{"formula": "rock-salt AgBr", "sg": "Fm-3m", "case": "neutral Ag vacancy, 32-atom cell, Br-rich", "xc": "PET-OMat-S (machine-learned potential)", "formation energy [eV]": -0.86}
{"formula": "monoclinic Zn2Si2As3Sb", "sg": "C2", "case": "Ge-for-Sb substitution (GeSb), 1 in 4", "xc": "PBEsol", "remark": "doubtful", "net spin moment of the cell [μB]": 0.189, "largest spin moment on one atom [μB]": 0.034}
{"formula": "CaMg2SbAs", "sg": "P3m1", "xc": "r2SCANh", "calculated band gap [eV]": 1.79}
{"formula": "orthorhombic InGa2N2As(1 0 0) surface", "sg": "Imm2", "case": "5.2 Å film", "xc": "MS-B86bl", "density of states within about 0.2 eV of the Fermi level [states/eV per atom]": 0.094}
{"formula": "tetragonal SnGeO4", "sg": "I4_1md", "xc": "optB88-vdW", "formation energy [eV/atom]": -1.66}
{"formula": "monoclinic SnSeTe(1 0 0) surface", "sg": "C2/m", "case": "17.5 Å film", "xc": "HSE06", "calculated band gap [eV]": 0.00}
{"formula": "GeTe2", "case": "(001) film, about 12 Å thick, with S for the outermost Te", "xc": "BEEF-vdW", "ionization potential [eV]": 5.35}
{"formula": "W4S4TeSe3", "sg": "Cm", "xc": "r2SCAN+D3(BJ)", "mean distance from Se to its 3 nearest neighbours [Å]": 2.518, "mean distance from Te to its 3 nearest neighbours [Å]": 2.696}
{"formula": "CoTeS", "case": "P-for-S substitution (PS) in a sheet, 1 in 12", "xc": "PET-OMat-S (machine-learned potential)", "substitution energy [eV]": 0.27}
{"formula": "tetragonal PdNi4Cu4", "sg": "I4/mmm", "xc": "MACE-MPA-0 (machine-learned potential)", "remark": "without LO-TO splitting", "highest zone-center phonon [cm-1]": 246}
{"formula": "rhombohedral Sr3CaIrO6", "sg": "R-3c", "case": "P-for-O substitution (PO), 1 in 24", "xc": "GW (G0W0@r2SCAN)", "calculated widest gap near the Fermi level [eV]": 2.426, "calculated gap between filled and empty levels [eV]": 0.902}
{"formula": "rhombohedral CoPdNi3(11-20) surface", "sg": "R3m", "case": "5.1 Å film", "xc": "r2SCAN", "work function [eV]": 4.42}
{"formula": "tetragonal ZrIn3(1 0 0) surface", "sg": "I4/mmm", "case": "6.3 Å film", "xc": "LDA", "remark": "doubtful: it includes the strain energy of another functional's geometry", "surface energy [J/m2]": 1.37}
{"formula": "tetragonal MnFe2CoNi8", "sg": "P4/mmm", "case": "neutral Fe vacancy (VFe), 48-atom cell", "xc": "r2SCAN", "mean outward shift of the defect site's first shell of neighbours [Å]": -0.032, "largest shift of a host atom [Å]": 0.045}
{"formula": "orthorhombic CrWN2", "sg": "Pmm2", "case": "Nb-for-W substitution (NbW), under -1.6% of biaxial strain in the (001) plane ({10-10} on the underlying hexagonal axes), 25% Nb", "xc": "PBEsol", "lattice constant a [Å]": 2.694, "lattice constant b [Å]": 2.727, "lattice constant c [Å]": 4.840, "mean distance from the doped site to its 6 nearest neighbours [Å]": 2.131, "change in volume per atom [%]": 0.386}
{"formula": "tetragonal MoFePt14", "sg": "P4/mmm", "xc": "r2SCAN", "density of states within about 0.4 eV of the Fermi level [states/eV per atom]": 0.968, "spin polarisation near the Fermi level [%]": -0.23, "largest spin moment on one atom [μB]": 3.603}
{"formula": "monoclinic SrP2", "sg": "P2_1/c", "case": "Sb-for-P substitution (SbP) (site 2 of 3), 1 in 24", "xc": "HSE06", "remark": "doubtful: it includes the strain energy of another functional's geometry", "substitution energy [eV]": 0.66}
{"formula": "PbF3", "case": "slab model of the (001) surface, about 9 Å thick", "xc": "r2SCAN", "ionization potential [eV]": 8.56}
{"formula": "tetragonal AgAlSe2(1 0 1) surface", "sg": "P4_2/m", "case": "12.9 Å film", "xc": "HSE06", "mean distance to the nearest neighbour [Å]": 2.400, "distance between the film's outermost nuclei [Å]": 12.03, "shortest distance between two atoms [Å]": 2.276}
{"formula": "Zr3Hf2TiGeSi2", "sg": "Amm2", "xc": "PBEsol", "formation energy [eV/atom]": -0.78}
{"formula": "tetragonal NaLi2AgI4", "sg": "I-42m", "xc": "LDA", "remark": "doubtful: it includes the strain energy of another functional's geometry", "formation energy [eV/atom]": -1.26}
{"formula": "rhombohedral Sc2Rh4ZnSn", "sg": "R-3m", "xc": "HSE06", "density of states within about 0.4 eV of the Fermi level [states/eV per atom]": 0.187}
{"formula": "ScIn2Ga3N6", "sg": "P3m1", "case": "Pb substituting for Ga (site 2 of 3), 16.7% Pb", "xc": "TASK", "calculated gap between filled and empty levels [eV]": 0.000}
{"formula": "monoclinic CrGaSe3", "sg": "P2_1/m", "case": "free-standing 2D crystal, 1 layer", "xc": "r2SCAN+rVV10", "remark": "doubtful", "electron effective mass [m_e]": 1.06}
{"formula": "monoclinic SrHOBr(0 1 0) surface", "sg": "C2/m", "case": "8.5 Å film", "xc": "r2SCAN", "surface energy [J/m2]": 0.44}
{"formula": "monoclinic Cs2CdGeS2O2", "sg": "C2", "xc": "rSCAN", "remark": "doubtful: it includes the strain energy of another functional's geometry", "energy of mixing from Cs2CdGeO4 and Cs2CdGeS4 in the I-4 structure [meV/atom]": 49.05}
{"formula": "orthorhombic ZrTi3N2", "sg": "Amm2", "case": "neutral N vacancy (VN) (next to 5 Ti and 1 Zr), 24-atom cell", "xc": "r2SCAN+D3(BJ)-ATM+SOC", "density of states within about 0.4 eV of the Fermi level [states/eV per atom]": 0.575}
{"formula": "Mg2AgGaSe4", "sg": "I-42m", "case": "(100) surface, 14.9 Å film", "xc": "r2SCAN+rVV10", "ionization potential [eV]": 6.14}
{"formula": "tetragonal Ti2NbZn(1 0 0) surface", "sg": "I4/mmm", "case": "5.9 Å film", "xc": "r2SCAN+SOC", "work function [eV]": 3.91}
{"formula": "monoclinic Sr4P2ClBr", "sg": "P2/m", "xc": "PBEsol", "remark": "doubtful", "electron effective mass [m_e]": 0.43}
{"formula": "orthorhombic BaYAgTe3", "sg": "Cmcm", "case": "Sr-for-Ba substitution (SrBa), 1 in 6", "xc": "PBEsol", "calculated widest gap near the Fermi level [eV]": 0.583, "calculated gap between filled and empty levels [eV]": 0.583}
{"formula": "tetragonal MgW4Ir5(1 1 0) surface", "sg": "P4/mmm", "case": "3.9 Å film", "xc": "PET-OMAD-S (machine-learned potential)", "surface energy [J/m2]": 3.12}